Simulation summary

When Fe substituting for Pt (site 1 of 2) in La3IrPt2 (C2/m) (1 in 12) is calculated with r2SCAN+rVV10, the D(E) averaged from about 0.4 eV below to about 0.4 eV above EF is 0.596 states/eV per atom, the spin polarization near the Fermi level is -1.30 %, the net spin magnetisation per cell is 1.954 Bohr magnetons and the largest on-site spin moment is 2.677 Bohr magnetons.
When W2MoBaSe3 (P21/m) is calculated with r2SCAN meta-GGA, the average distance from Mo to its 10 nearest neighbors is 2.709 Å and the average distance from W to its 10 nearest neighbors is 2.707 Å.
We ran PBEsol+SOC on a V_Mo (q = 0) center in Mo2LaRbO8 (P4/nnc) (calculated in a cell of 24 atoms) and found that its net spin magnetisation per cell is 1.995 Bohr magnetons, its largest on-site spin moment is 0.394 Bohr magnetons and its maximum absolute site-resolved orbital moment m_orb is 0.001 Bohr magnetons.
We ran r2SCAN meta-GGA on the (10-10) surface of Mg2RhSi (P63/mmc) (7.2 Å film) and found that its mean nearest-neighbor separation is 2.529 Å, its slab thickness d between the centres of the outermost atoms is 5.838 Å and its shortest interatomic distance is 2.309 Å.
When the (110) surface of RuCuAl3 (I4mm) (4.4 Å film) is calculated with BLYP, the D(E) averaged from about 0.2 eV below to about 0.2 eV above EF is 0.507 states/eV per atom.
We ran HSE06 hybrid DFT on PdPt8(1 1 0) surface (I4/mmm) (d_slab = 5.9 Å) (remark: doubtful: it includes the strain energy of another functional's geometry) and found that its γ_surf is 1.97 J m-2.
We ran PET-OMat-S (machine-learned potential) on Al2Co2RhRuTi2 (P-4m2) and found that its volume per atom is 13.3 Å³ per atom.
We ran TASK on F substituting for N in BN (F-43m) (1 in 16) and found that its optical reflectivity at a wavelength of 589 nm is 31.23 %, its refractive index n (λ = 589 nm) is 0.957, its k at 589 nm is 1.318, its refractive index n (λ = 193 nm) is 2.054 and its k at 193 nm is 0.059.
When a Ge_V (q = 0) center in VTaGe (P4/nmm) (24-atom simulation cell, with respect to the elemental phases) is calculated with DFT (PBEsol), the energy of formation is 1.32 eV.
When Al3AgCu3 (P1) is calculated with PET-MAD-S 1.6 (machine-learned potential), the isotropic aggregate VS is 2.075 km s⁻¹ and the Debye temperature from elastic constants is 290.6 K.
When Zn2NiSc3(1 1 0) surface (P4/mmm) (d_slab = 6.8 Å) is calculated with r2SCAN meta-GGA, the mean nearest-neighbor separation is 2.730 Å, the slab thickness d between the centres of the outermost atoms is 4.748 Å and the shortest interatomic distance is 2.517 Å.
When TeSe2O6 (P21/c) is calculated with r2SCAN meta-GGA, the lattice parameter a is 4.924 Å, the b is 8.906 Å, the c is 7.116 Å, the crystallographic density Dx is 4.300 g/cm3, the mean nearest-neighbor separation is 1.764 Å and the conventional unit cell angle β is 109.2 deg.
When a sheet of In2S3 (Cm) (2 layers) is calculated with TPSS (remark: doubtful), the electron affinity is 4.93 eV.
When a V_Y (q = 0) center in Al3Ga3Y2 (Pmmm) (32-atom simulation cell, with respect to the elemental phases) is calculated with r2SCAN meta-GGA, the energy of formation is 2.77 eV.
We ran PBEsol+SOC on GdKS2(11-20) surface (R-3m) (d_slab = 4.0 Å) and found that its electron affinity is 3.08 eV.
When a neutral H interstitial in Co8Pt (I4/mmm) (27-atom cell) is calculated with r2SCAN meta-GGA, the D(E) averaged from about 0.4 eV below to about 0.4 eV above EF is 0.784 states/eV per atom, the spin polarization near the Fermi level is -68.79 %, the net spin magnetisation per cell is 46.19 Bohr magnetons and the largest on-site spin moment is 2.003 Bohr magnetons.
We ran HSE06 hybrid DFT on a Mn_V center in VOF2 (Pnn2) (1-in-8 replacement) and found that its calculated E_gap (HOMO-LUMO) is 0.778 eV, its net spin magnetisation per cell is 10 Bohr magnetons and its largest on-site spin moment is 3.484 Bohr magnetons.
We ran DFT-LDA on a V_W (q = 0) center (site 1 of 2) in Co3Ru3W2 (P-6m2) (calculated in a cell of 24 atoms) and found that its D(E) averaged from about 0.4 eV below to about 0.4 eV above EF is 1.265 states/eV per atom, its net spin magnetisation per cell is 0.012 Bohr magnetons and its largest on-site spin moment is 0.002 Bohr magnetons.
When ScAsTe (Pnma) is calculated with r2SCAN+SOC (remark: doubtful: it includes the strain energy of another functional's geometry), the ΔEf is -1.11 eV atom⁻¹.
When a Zn_Si center in Ni2HfSi2 (I4/mmm) (1-in-10 replacement) is calculated with r2SCAN meta-GGA, the substitutional energy is 1.57 eV.
We ran r2SCAN meta-GGA on a Fe_Ti (q = 0) center (site 3 of 3) in FeTi5N6 (C2/m) (36-atom simulation cell, with respect to the elemental phases) (remark: not the ground state) and found that its energy of formation is 3.87 eV.
When a Sb_As center in InAsS3 (Pnma) (1-in-8 replacement) is calculated with SevenNet-0+D3(BJ) (machine-learned potential), the substitutional energy is -0.63 eV.
When Co6Ru(10-11) surface (R-3) (d_slab = 8.3 Å) is calculated with r2SCAN meta-GGA, the vacuum work function is 4.46 eV.
We ran DFT (PBEsol) on a V_La (q = 0) center (site 1 of 3) in Ti4La3SrO12 (Pmm2) (40-atom simulation cell, with respect to the elemental phases) and found that its energy of formation is 2.55 eV.
When Ir5Ta4 (I4/mmm) is calculated with TM (remark: doubtful: it includes the strain energy of another functional's geometry), the ΔEf is -0.57 eV atom⁻¹.
We ran r2SCAN meta-GGA on C substituting for P (6-fold site) in MgV6P4 (P-6m2) (1 in 12) and found that its lattice parameter a is 7.168 Å, its c is 3.263 Å, its avg. dopant–NN distance (6 neighbors) is 2.248 Å and its volume change per atom is -1.893 %.
When ZrSrSbAsO8 (Cm) is calculated with PBE0-1/3, the maximum phonon frequency at Γ (simulation cell) is 950.8 cm^-1.
We ran DFT (PBEsol) on Zr5C4(10-11) surface (R-3m) (d_slab = 11.5 Å) and found that its D(E) averaged from about 0.2 eV below to about 0.2 eV above EF is 0.613 states/eV per atom.
When a Zn_Ir (q = 0) center in SnZnPdIr (I-4m2) (calculated in a cell of 32 atoms) is calculated with SOGGA11, the D(E) averaged from about 0.4 eV below to about 0.4 eV above EF is 0.431 states/eV per atom.
When a V_Mg (q = 0) center (site 4 of 4) in In3Mg5Sr2 (P-4m2) (calculated in a cell of 30 atoms) is calculated with DFT (PBEsol), the D(E) averaged from about 0.4 eV below to about 0.4 eV above EF is 0.501 states/eV per atom.
We ran DFT-LDA on a neutral Pt-on-Al antisite (site 4 of 4) in TiWPt2Al4 (Pmm2) (32-atom cell, from the pure elements) (remark: doubtful: it includes the strain energy of another functional's geometry) and found that its energy of formation is 0.49 eV.
We ran HSE06 hybrid DFT on Ru6MnV5 (Cmmm) (remark: not the ground state) and found that its net spin moment is 0.65 Bohr magnetons per atom.